Calculated properties

Calculations on the (10-10) surface plane of trigonal Ta$_2$NbC$_3$ in P-3m1, #164 (thickness t = 10.9 Å) with HSE06 yield a work function Φ of 4.22 eV. With PBEsol, we obtain for the (11-20) surface plane of rhombohedral Sc$_3$C in R-3m, #166 (thickness t = 8.2 Å) a work function Φ of 3.15 eV. Calculations on a sheet of Nb3Se2 in I4/mmm (1 layer) with LDA yield a work function Φ of 4.18 eV. With SG4, we obtain for the (110) surface plane of cubic MgHfNiCu in F-43m, #216 (thickness t = 6.6 Å) a work function Φ of 3.87 eV. Calculations on the (110) surface of Ir2Ni in I4/mmm (9.5 Å film) with vdW-DF-cx yield a work function Φ of 5.27 eV. With HSE06, we obtain for the (110) surface plane of cubic Sc$_2$ZnGa in Fm-3m, #225 (thickness t = 7.0 Å) a work function Φ of 4.05 eV. Calculations on a (10-10)-oriented film of Nb$_4$V$_2$C$_3$ (film thickness ca. 9 Å, Miller–Bravais indices {11-20} in the hexagonal parent, W substitution at the outermost Nb positions) with vdW-DF yield a work function Φ of 3.64 eV. With HSE06, we obtain for the (101) surface plane of tetragonal Mg$_5$Zr$_4$ in I4/mmm, #139 (thickness t = 7.6 Å) a work function Φ of 3.61 eV.